Relaxed structures from a DFT study of these cases:
- bis(ethylcyclopentadienyl)ruthenium adsorbed on a full inhibitor layer of diethyl sulfide (bound by Et2S → C2H5S* + C2H5*; 2.2 per nm²) on bare TiN(100)
- the reaction [C2H5S]* + Ru(EtCp)2 → EtCp* + [C2H5S]Ru(EtCp) (Ru(EtCp)2 = bis(ethylcyclopentadienyl)ruthenium) at a full inhibitor layer of diethyl sulfide (bound by Et2S → C2H5S* + C2H5*; 2.2 per nm²) on bare TiN(100)
- bis(ethylcyclopentadienyl)ruthenium adsorbed on a full inhibitor layer of diethyl sulfide (bound by Et2S → C2H5S* + C2H5*; 2.2 per nm²), less one molecule per cell, on bare TiN(100)
- the reaction Ru(EtCp)2 → C14H17Ru* + H* (by C-H scission, on the surface's metal atoms; Ru(EtCp)2 = bis(ethylcyclopentadienyl)ruthenium) at a full inhibitor layer of diethyl sulfide (bound by Et2S → C2H5S* + C2H5*; 2.2 per nm²), less one molecule per cell, on bare TiN(100)
- the reaction [C2H5S]* + Ru(EtCp)2 → EtCp* + [C2H5S]Ru(EtCp) (Ru(EtCp)2 = bis(ethylcyclopentadienyl)ruthenium) at a full inhibitor layer of diethyl sulfide (bound by Et2S → C2H5S* + C2H5*; 2.2 per nm²), less one molecule per cell, on bare TiN(100)

They can include metastable forms and reference structures, such as a clean host or a free molecule. Learned potentials proposed many of the starting structures, and made any amorphous part.

A slab (C30H58N80RuS4Ti80), relaxed in r2SCAN+rVV10 with the first 80 atoms held:
253
Lattice="13.3585 0 0 0 13.3585 0 0 0 30" pbc="T T F"
N 0 0 6
N 6.679 0 6
Ti 4.676 0.668 6
Ti 11.355 0.668 6
N 2.672 1.336 6
N 9.351 1.336 6
Ti 0.668 2.004 6
Ti 7.347 2.004 6
N 5.343 2.672 6
N 12.023 2.672 6
Ti 3.34 3.34 6
Ti 10.019 3.34 6
N 1.336 4.008 6
N 8.015 4.008 6
Ti 6.011 4.676 6
Ti 12.691 4.676 6
N 4.008 5.343 6
N 10.687 5.343 6
Ti 2.004 6.011 6
Ti 8.683 6.011 6
N 0 6.679 6
N 6.679 6.679 6
Ti 4.676 7.347 6
Ti 11.355 7.347 6
N 2.672 8.015 6
N 9.351 8.015 6
Ti 0.668 8.683 6
Ti 7.347 8.683 6
N 5.343 9.351 6
N 12.023 9.351 6
Ti 3.34 10.019 6
Ti 10.019 10.019 6
N 1.336 10.687 6
N 8.015 10.687 6
Ti 6.011 11.355 6
Ti 12.691 11.355 6
N 4.008 12.023 6
N 10.687 12.023 6
Ti 2.004 12.691 6
Ti 8.683 12.691 6
Ti 0 0 8.112
Ti 6.679 0 8.112
N 4.676 0.668 8.112
N 11.355 0.668 8.112
Ti 2.672 1.336 8.112
Ti 9.351 1.336 8.112
N 0.668 2.004 8.112
N 7.347 2.004 8.112
Ti 5.343 2.672 8.112
Ti 12.023 2.672 8.112
N 3.34 3.34 8.112
N 10.019 3.34 8.112
Ti 1.336 4.008 8.112
Ti 8.015 4.008 8.112
N 6.011 4.676 8.112
N 12.691 4.676 8.112
Ti 4.008 5.343 8.112
Ti 10.687 5.343 8.112
N 2.004 6.011 8.112
N 8.683 6.011 8.112
Ti 0 6.679 8.112
Ti 6.679 6.679 8.112
N 4.676 7.347 8.112
N 11.355 7.347 8.112
Ti 2.672 8.015 8.112
Ti 9.351 8.015 8.112
N 0.668 8.683 8.112
N 7.347 8.683 8.112
Ti 5.343 9.351 8.112
Ti 12.023 9.351 8.112
N 3.34 10.019 8.112
N 10.019 10.019 8.112
Ti 1.336 10.687 8.112
Ti 8.015 10.687 8.112
N 6.011 11.355 8.112
N 12.691 11.355 8.112
Ti 4.008 12.023 8.112
Ti 10.687 12.023 8.112
N 2.004 12.691 8.112
N 8.683 12.691 8.112
Ti 4.702 0.642 10.237
Ti 11.355 0.675 10.216
N 2.679 1.331 10.239
N 9.341 1.334 10.247
Ti 0.646 1.993 10.2
Ti 7.317 1.98 10.231
Ti 3.365 3.343 10.212
Ti 10.047 3.352 10.235
N 1.332 4.016 10.24
N 8.02 4.002 10.243
Ti 5.998 4.678 10.21
Ti 12.642 4.674 10.226
N 10.692 5.35 10.248
Ti 2.034 6.04 10.231
Ti 8.732 6.011 10.229
N 0.002 6.674 10.248
N 6.684 6.684 10.248
Ti 4.635 7.338 10.234
N 2.669 8.021 10.246
Ti 0.683 8.676 10.233
Ti 7.352 8.708 10.22
Ti 3.339 10.012 10.238
Ti 10.025 10.007 10.211
N 1.336 10.685 10.249
Ti 5.998 11.386 10.242
Ti 12.697 11.351 10.219
N 4.004 12.018 10.25
N 10.679 12.023 10.245
Ti 2.022 12.677 10.23
Ti 8.637 12.67 10.227
N 6.678 0 10.252
N 5.342 2.669 10.272
N 12.021 2.665 10.264
N 4.009 5.34 10.265
Ti 11.352 7.355 10.251
N 9.35 8.018 10.258
N 12.03 9.348 10.259
N 5.342 9.352 10.252
N 8.007 10.684 10.261
N 0.001 13.357 10.262
Ti 2.677 1.319 12.227
Ti 9.336 1.322 12.247
N 0.72 2.03 12.229
Ti 1.337 4.004 12.209
Ti 8.037 4.01 12.225
Ti 6.692 6.676 12.229
Ti 5.339 9.335 12.246
N 10.039 10.023 12.248
Ti 10.701 12.005 12.237
N 11.295 0.632 12.278
N 7.343 2.033 12.344
N 3.281 3.307 12.251
N 6.071 4.7 12.258
N 12.704 4.658 12.335
Ti 13.352 6.68 12.252
Ti 9.348 8.04 12.287
N 0.667 8.671 12.303
N 7.313 8.655 12.297
N 3.339 10.014 12.348
Ti 1.318 10.696 12.256
N 12.702 11.394 12.296
N 1.983 12.699 12.338
N 8.684 12.677 12.322
Ti 13.341 0.047 12.366
N 4.671 0.673 12.369
Ti 12.03 2.635 12.37
Ti 5.329 2.727 12.369
N 10.02 3.322 12.389
Ti 4.02 5.322 12.382
N 2.003 5.995 12.384
N 8.688 6.015 12.369
N 4.676 7.339 12.391
N 11.366 7.37 12.384
Ti 8.034 10.678 12.423
N 6.007 11.346 12.396
Ti 6.666 0.006 12.519
Ti 10.691 5.327 12.52
Ti 12.033 9.369 12.47
Ti 3.994 12.009 12.538
Ti 2.664 8.003 12.555
S 12.954 1.483 14.527
S 4.768 4.141 14.535
C 6.944 0.259 14.638
H 8.847 1.354 14.578
H 2.42 0.519 14.729
C 10.905 5.404 14.656
H 12.826 6.451 14.725
C 2.405 8.191 14.669
S 8.545 10.064 14.713
S 12.245 10.149 14.732
C 3.667 12.091 14.66
H 2.69 2.951 14.814
H 1.799 9.091 14.841
H 6.302 1.11 14.902
H 7.404 5.651 14.889
H 6.479 8.88 14.937
H 2.861 11.38 14.889
H 12.926 4.706 15.037
H 10.259 6.235 14.966
H 1.767 7.351 14.974
H 8.981 12.974 14.965
H 11.141 0.007 15.068
C 8.364 0.503 15.109
H 4.145 0.813 15.055
H 10.46 4.488 15.07
H 6.243 10.622 15.107
H 6.533 12.738 15.146
C 3.325 0.109 15.206
C 12.311 5.594 15.201
H 4.565 11.702 15.156
H 4.302 7.359 15.346
H 4.264 9.125 15.262
H 2.16 5.341 15.39
H 8.045 7.245 15.351
C 6.881 9.788 15.402
C 3.339 3.53 15.482
C 3.672 8.238 15.509
C 11.727 0.728 15.643
H 10.959 8.301 15.595
C 7.442 6.397 15.69
H 7.788 3.033 15.889
H 6.419 6.734 15.871
H 11.048 1.515 15.981
C 11.758 8.924 16
C 2.56 4.653 16.14
H 8.437 0.789 16.167
H 3.733 2.838 16.23
H 12.627 8.29 16.188
H 3.092 0.107 16.279
H 12.338 5.819 16.275
H 13.103 12.634 16.449
H 3.463 8.295 16.585
H 1.721 4.245 16.71
H 9.072 5.471 16.74
C 12.412 0.039 16.811
C 7.231 3.303 16.774
H 3.195 5.228 16.816
C 8.042 5.768 16.949
C 6.904 9.645 16.914
H 10.444 10.256 17.075
H 6.09 1.432 17.243
H 7.584 8.849 17.22
H 5.904 9.411 17.289
C 11.307 9.617 17.273
H 12.969 0.755 17.417
H 11.057 3.797 17.379
C 7.263 4.582 17.414
H 7.24 10.573 17.379
H 11.674 12.902 17.447
C 6.326 2.457 17.487
H 12.107 10.234 17.686
H 8.084 6.51 17.752
H 11.022 8.876 18.025
H 10.164 1.287 18.098
C 11.067 4.084 18.436
H 13.183 4.59 18.428
C 6.362 4.521 18.525
H 10.748 5.13 18.475
C 5.788 3.214 18.574
Ru 7.954 3.056 18.805
C 9.772 1.869 18.918
H 12.84 2.927 18.925
C 12.489 3.959 18.987
C 10.09 3.24 19.188
H 6.163 5.331 19.212
H 5.077 2.858 19.305
C 8.857 1.408 19.912
H 8.432 0.418 19.974
H 12.526 4.259 20.037
C 9.364 3.614 20.366
C 8.604 2.489 20.81
H 9.389 4.588 20.833
H 7.953 2.461 21.67

A slab (C30H58N80RuS4Ti80), relaxed in r2SCAN+rVV10 with the first 80 atoms held:
253
Lattice="13.3585 0 0 0 13.3585 0 0 0 30" pbc="T T F"
N 0 0 6
N 6.679 0 6
Ti 4.676 0.668 6
Ti 11.355 0.668 6
N 2.672 1.336 6
N 9.351 1.336 6
Ti 0.668 2.004 6
Ti 7.347 2.004 6
N 5.343 2.672 6
N 12.023 2.672 6
Ti 3.34 3.34 6
Ti 10.019 3.34 6
N 1.336 4.008 6
N 8.015 4.008 6
Ti 6.011 4.676 6
Ti 12.691 4.676 6
N 4.008 5.343 6
N 10.687 5.343 6
Ti 2.004 6.011 6
Ti 8.683 6.011 6
N 0 6.679 6
N 6.679 6.679 6
Ti 4.676 7.347 6
Ti 11.355 7.347 6
N 2.672 8.015 6
N 9.351 8.015 6
Ti 0.668 8.683 6
Ti 7.347 8.683 6
N 5.343 9.351 6
N 12.023 9.351 6
Ti 3.34 10.019 6
Ti 10.019 10.019 6
N 1.336 10.687 6
N 8.015 10.687 6
Ti 6.011 11.355 6
Ti 12.691 11.355 6
N 4.008 12.023 6
N 10.687 12.023 6
Ti 2.004 12.691 6
Ti 8.683 12.691 6
Ti 0 0 8.112
Ti 6.679 0 8.112
N 4.676 0.668 8.112
N 11.355 0.668 8.112
Ti 2.672 1.336 8.112
Ti 9.351 1.336 8.112
N 0.668 2.004 8.112
N 7.347 2.004 8.112
Ti 5.343 2.672 8.112
Ti 12.023 2.672 8.112
N 3.34 3.34 8.112
N 10.019 3.34 8.112
Ti 1.336 4.008 8.112
Ti 8.015 4.008 8.112
N 6.011 4.676 8.112
N 12.691 4.676 8.112
Ti 4.008 5.343 8.112
Ti 10.687 5.343 8.112
N 2.004 6.011 8.112
N 8.683 6.011 8.112
Ti 0 6.679 8.112
Ti 6.679 6.679 8.112
N 4.676 7.347 8.112
N 11.355 7.347 8.112
Ti 2.672 8.015 8.112
Ti 9.351 8.015 8.112
N 0.668 8.683 8.112
N 7.347 8.683 8.112
Ti 5.343 9.351 8.112
Ti 12.023 9.351 8.112
N 3.34 10.019 8.112
N 10.019 10.019 8.112
Ti 1.336 10.687 8.112
Ti 8.015 10.687 8.112
N 6.011 11.355 8.112
N 12.691 11.355 8.112
Ti 4.008 12.023 8.112
Ti 10.687 12.023 8.112
N 2.004 12.691 8.112
N 8.683 12.691 8.112
Ti 4.705 0.637 10.239
Ti 11.354 0.681 10.213
N 2.68 1.33 10.239
N 9.34 1.335 10.248
Ti 0.647 1.991 10.197
Ti 7.322 1.984 10.248
Ti 3.365 3.344 10.208
Ti 10.036 3.355 10.248
N 1.332 4.015 10.236
Ti 6.006 4.675 10.217
Ti 12.643 4.674 10.226
Ti 2.031 6.036 10.227
Ti 8.732 6.015 10.24
N 0 6.673 10.245
N 6.683 6.68 10.244
Ti 4.629 7.337 10.222
Ti 11.344 7.354 10.245
N 2.668 8.021 10.239
Ti 0.685 8.673 10.232
Ti 7.359 8.697 10.217
N 5.34 9.352 10.247
Ti 3.331 10.017 10.233
Ti 10.03 9.996 10.21
Ti 5.994 11.386 10.243
Ti 12.7 11.359 10.209
N 4.002 12.017 10.248
N 10.677 12.025 10.244
Ti 2.021 12.675 10.231
Ti 8.635 12.674 10.236
N 0.002 0.001 10.258
N 6.679 -0.001 10.254
N 5.343 2.667 10.273
N 12.019 2.668 10.265
N 8.02 4.005 10.255
N 4.01 5.338 10.255
N 10.692 5.35 10.259
N 9.349 8.017 10.268
N 12.035 9.348 10.262
N 1.333 10.684 10.253
N 8.008 10.681 10.276
Ti 2.676 1.316 12.225
Ti 9.332 1.318 12.247
N 0.72 2.029 12.227
N 3.287 3.303 12.247
Ti 1.343 4 12.205
Ti 6.683 6.68 12.218
Ti 5.322 9.341 12.234
N 10.065 10.043 12.235
Ti 10.702 12.015 12.23
N 11.296 0.638 12.28
Ti 5.322 2.722 12.341
Ti 8.038 4.015 12.271
N 6.058 4.694 12.275
N 12.711 4.653 12.319
Ti 0.005 6.679 12.254
N 0.677 8.662 12.305
N 7.282 8.654 12.258
N 3.332 10.015 12.345
Ti 1.309 10.692 12.273
N 12.698 11.408 12.255
N 1.979 12.699 12.34
N 8.687 12.664 12.347
Ti 13.343 0.051 12.367
N 4.67 0.669 12.369
N 7.343 2.022 12.366
Ti 12.031 2.637 12.367
N 10.028 3.327 12.402
Ti 4.016 5.329 12.38
N 2.003 5.992 12.378
N 8.689 6.025 12.4
N 4.673 7.337 12.364
N 11.367 7.382 12.369
Ti 9.35 8.051 12.381
Ti 12.04 9.37 12.444
Ti 8.028 10.649 12.37
N 6.004 11.333 12.399
Ti 10.706 5.345 12.517
Ti 2.665 7.995 12.539
Ti 3.99 12.011 12.539
Ti 6.67 13.353 12.528
S 12.98 1.47 14.53
H 8.51 3.566 14.642
S 4.587 4.319 14.587
C 11.123 5.516 14.633
H 12.927 6.769 14.553
S 8.863 9.34 14.552
C 6.91 0.124 14.66
H 2.373 0.503 14.734
H 8.816 1.207 14.699
C 2.588 8.14 14.67
H 6.705 8.291 14.729
S 12.474 10.281 14.664
C 3.675 12.115 14.658
H 2.493 3.145 14.825
H 7.165 4.752 14.789
H 13.227 5.028 14.848
H 1.888 8.959 14.886
H 4.445 9.249 14.947
H 2.884 11.39 14.894
H 4.093 0.862 15.03
H 6.253 0.947 14.97
H 10.423 6.281 14.999
H 2.117 7.222 15.047
H 8.94 12.821 15.013
H 10.995 0.247 15.1
H 10.828 4.562 15.084
C 12.542 5.855 15.053
H 4.587 11.744 15.143
H 6.495 12.566 15.093
C 3.3 0.128 15.198
C 8.315 0.342 15.182
C 7.984 4.256 15.319
H 4.577 7.507 15.255
C 3.017 3.903 15.422
H 2.401 4.807 15.431
C 3.921 8.375 15.362
C 7.505 8.518 15.444
H 8.7 5.016 15.63
C 11.769 0.752 15.682
H 7.889 7.568 15.823
H 11.443 8.416 15.779
H 10.596 2.538 16.039
H 12.641 6.098 16.119
C 12.218 9.131 16.06
H 6.637 2.822 16.185
H 13.15 8.584 16.218
H 6.561 10.307 16.218
H 12.297 13.338 16.245
H 3.088 0.126 16.274
H 8.355 0.569 16.254
H 3.815 8.579 16.435
C 7.443 3.489 16.517
H 6.197 6.203 16.539
C 11.171 1.8 16.604
C 6.982 9.368 16.587
H 3.897 2.522 16.836
C 3.248 3.399 16.837
H 8.229 2.852 16.933
H 11.954 2.334 17.148
H 9.609 7.793 17.142
H 6.205 8.832 17.136
H 10.871 10.42 17.146
H 10.585 5.278 17.243
H 10.503 1.334 17.333
H 2.296 3.119 17.295
H 7.786 9.609 17.285
C 11.819 9.901 17.307
H 3.721 4.168 17.45
C 6.352 5.679 17.468
C 6.931 4.377 17.605
H 12.576 10.644 17.563
C 9.672 7.17 18.022
C 10.199 5.844 18.079
H 11.7 9.22 18.153
Ru 8.123 5.807 18.748
C 5.959 6.138 18.761
C 6.884 4.037 18.995
H 5.478 7.078 18.983
H 10.44 3.302 19.217
H 12.71 4.375 19.212
C 9.299 7.551 19.347
H 7.235 3.11 19.423
C 10.147 5.391 19.435
H 8.885 8.503 19.64
C 6.288 5.121 19.708
C 10.683 4.09 19.936
C 12.198 4.138 20.147
C 9.596 6.458 20.216
H 12.576 3.179 20.508
H 6.103 5.158 20.77
H 10.182 3.826 20.871
H 12.466 4.906 20.875
H 9.442 6.435 21.285

A slab (C16H40N80S4Ti80), relaxed in r2SCAN+rVV10 with the first 80 atoms held:
220
Lattice="13.3585 0 0 0 13.3585 0 0 0 25" pbc="T T F"
N 0 0 6
N 6.679 0 6
Ti 4.676 0.668 6
Ti 11.355 0.668 6
N 2.672 1.336 6
N 9.351 1.336 6
Ti 0.668 2.004 6
Ti 7.347 2.004 6
N 5.343 2.672 6
N 12.023 2.672 6
Ti 3.34 3.34 6
Ti 10.019 3.34 6
N 1.336 4.008 6
N 8.015 4.008 6
Ti 6.011 4.676 6
Ti 12.691 4.676 6
N 4.008 5.343 6
N 10.687 5.343 6
Ti 2.004 6.011 6
Ti 8.683 6.011 6
N 0 6.679 6
N 6.679 6.679 6
Ti 4.676 7.347 6
Ti 11.355 7.347 6
N 2.672 8.015 6
N 9.351 8.015 6
Ti 0.668 8.683 6
Ti 7.347 8.683 6
N 5.343 9.351 6
N 12.023 9.351 6
Ti 3.34 10.019 6
Ti 10.019 10.019 6
N 1.336 10.687 6
N 8.015 10.687 6
Ti 6.011 11.355 6
Ti 12.691 11.355 6
N 4.008 12.023 6
N 10.687 12.023 6
Ti 2.004 12.691 6
Ti 8.683 12.691 6
Ti 0 0 8.112
Ti 6.679 0 8.112
N 4.676 0.668 8.112
N 11.355 0.668 8.112
Ti 2.672 1.336 8.112
Ti 9.351 1.336 8.112
N 0.668 2.004 8.112
N 7.347 2.004 8.112
Ti 5.343 2.672 8.112
Ti 12.023 2.672 8.112
N 3.34 3.34 8.112
N 10.019 3.34 8.112
Ti 1.336 4.008 8.112
Ti 8.015 4.008 8.112
N 6.011 4.676 8.112
N 12.691 4.676 8.112
Ti 4.008 5.343 8.112
Ti 10.687 5.343 8.112
N 2.004 6.011 8.112
N 8.683 6.011 8.112
Ti 0 6.679 8.112
Ti 6.679 6.679 8.112
N 4.676 7.347 8.112
N 11.355 7.347 8.112
Ti 2.672 8.015 8.112
Ti 9.351 8.015 8.112
N 0.668 8.683 8.112
N 7.347 8.683 8.112
Ti 5.343 9.351 8.112
Ti 12.023 9.351 8.112
N 3.34 10.019 8.112
N 10.019 10.019 8.112
Ti 1.336 10.687 8.112
Ti 8.015 10.687 8.112
N 6.011 11.355 8.112
N 12.691 11.355 8.112
Ti 4.008 12.023 8.112
Ti 10.687 12.023 8.112
N 2.004 12.691 8.112
N 8.683 12.691 8.112
Ti 4.704 0.638 10.238
Ti 11.354 0.68 10.215
N 2.679 1.331 10.24
N 9.34 1.334 10.247
Ti 0.645 1.993 10.2
Ti 7.317 1.975 10.235
Ti 3.364 3.343 10.212
Ti 10.045 3.353 10.24
N 1.331 4.015 10.24
N 8.021 4.005 10.246
Ti 5.998 4.676 10.205
Ti 12.642 4.675 10.231
Ti 2.033 6.034 10.229
Ti 8.737 6.023 10.232
N -0.001 6.672 10.248
N 6.684 6.682 10.243
Ti 4.629 7.337 10.225
Ti 11.344 7.352 10.248
N 2.668 8.02 10.24
Ti 0.684 8.672 10.233
Ti 7.357 8.699 10.218
N 5.34 9.352 10.248
Ti 3.332 10.015 10.233
Ti 10.031 9.993 10.212
Ti 5.995 11.388 10.243
Ti 12.699 11.358 10.211
N 4.002 12.017 10.248
N 10.678 12.024 10.245
Ti 2.022 12.676 10.23
Ti 8.637 12.673 10.238
N 0.002 0.001 10.258
N 5.342 2.668 10.273
N 12.021 2.668 10.267
N 4.008 5.338 10.259
N 10.691 5.35 10.253
N 9.349 8.019 10.271
N 12.035 9.347 10.262
N 1.334 10.684 10.252
N 8.009 10.681 10.277
N 6.679 13.356 10.254
Ti 2.677 1.318 12.228
Ti 9.332 1.32 12.248
N 0.72 2.031 12.228
Ti 1.343 4.004 12.211
Ti 8.034 4.01 12.229
Ti 6.686 6.68 12.216
Ti 5.321 9.338 12.236
N 10.067 10.042 12.23
Ti 10.701 12.014 12.232
N 11.295 0.637 12.279
N 3.289 3.307 12.261
N 6.071 4.695 12.254
N 12.703 4.658 12.342
Ti 13.353 6.674 12.253
N 0.678 8.661 12.305
N 7.28 8.651 12.263
N 3.332 10.015 12.342
Ti 1.315 10.692 12.267
N 12.702 11.406 12.266
N 1.981 12.698 12.338
Ti 13.345 0.046 12.369
N 4.67 0.671 12.367
N 7.344 2.03 12.351
Ti 12.032 2.638 12.368
Ti 5.325 2.724 12.354
N 10.019 3.326 12.395
Ti 4.027 5.321 12.379
N 2.004 5.991 12.382
N 8.682 6.02 12.393
N 4.675 7.334 12.366
N 11.367 7.376 12.384
Ti 9.352 8.056 12.38
Ti 8.024 10.653 12.377
N 6.005 11.337 12.404
N 8.685 12.666 12.353
Ti 6.669 0 12.527
Ti 10.685 5.334 12.533
Ti 2.663 7.99 12.538
Ti 12.044 9.372 12.453
Ti 3.993 12.01 12.536
S 12.994 1.431 14.524
S 8.867 9.405 14.536
H 8.786 1.349 14.638
S 4.746 4.253 14.565
C 6.901 0.225 14.652
H 2.355 0.472 14.739
C 10.908 5.472 14.67
H 12.844 6.496 14.705
C 2.6 8.147 14.667
S 12.441 10.231 14.682
C 3.684 12.106 14.655
H 6.748 8.298 14.81
H 6.229 1.042 14.941
H 2.685 3.039 14.886
H 1.893 8.959 14.884
H 4.461 9.261 14.899
H 2.906 11.37 14.901
H 4.074 0.86 15.003
H 12.928 4.752 15.03
H 10.281 6.323 14.967
H 8.944 12.98 15.039
H 11.009 0.203 15.078
H 10.453 4.575 15.11
H 2.142 7.227 15.056
H 4.605 11.751 15.134
H 6.51 12.671 15.117
C 3.294 0.117 15.19
C 8.303 0.496 15.161
C 12.325 5.648 15.194
H 4.595 7.531 15.27
C 3.937 8.401 15.346
C 3.225 3.794 15.469
H 2.595 4.686 15.521
C 7.526 8.644 15.5
C 11.8 0.671 15.667
H 11.362 8.32 15.658
H 7.944 7.763 15.992
C 12.118 9.022 16.011
H 6.502 10.476 16.022
H 10.671 2.459 16.129
H 8.337 0.783 16.219
H 13.044 8.471 16.192
H 12.33 13.225 16.18
H 3.102 0.123 16.271
H 12.368 5.886 16.264
H 3.834 8.647 16.41
C 6.949 9.613 16.518
C 11.236 1.682 16.648
H 4.203 2.421 16.826
C 3.526 3.275 16.865
H 6.176 9.127 17.116
H 10.721 10.277 17.069
H 12.037 2.169 17.207
H 7.729 9.977 17.188
C 11.645 9.732 17.268
H 10.568 1.193 17.36
H 2.602 2.956 17.354
H 3.992 4.05 17.473
H 12.393 10.444 17.62
H 11.457 9.009 18.066
